DFT results

the Boltzmann equation for a metal (r2SCAN, scaled by Ziman's formula, with PBEsol's spin-orbit correction) predicts that hexagonal HfNiBe4 (#187) has a r2SCAN Ziman electron-phonon resistivity at 77 K, SOC-corrected where applicable of 2.31 micro-ohm cm. r2SCANh gives 1:2 ordered perovskite Ba3MgTa2O9 (remark: without LO-TO splitting) a maximum zone-center phonon frequency (no LO-TO splitting) of 826 1/cm. r2SCAN with independent particles and HSE06's gap, at 420 nm gives rhombohedral Ba2Mg(BO3)2 (#166) (gap: HSE06, wavelength: 420, thickness: 500) a refractive index at 420 nm (for photon energies below the direct gap) of 1.822 and an optical birefringence at λ = 420 nm (provided ħω is below the direct bandgap) of 0.093. r²SCAN gives tetragonal La5IrSe4 (#139) a shear modulus μ of 35 GPa and a Young's modulus of 90 GPa.